Crystal	Space group	Case	Functional	Remark	Maximum first-shell bond length around copper [Å]	Volumetric strain [%]
AgCuSe	Cmcm	at 5 GPa	GGA-PBEsol	doubtful	2.379	-11.22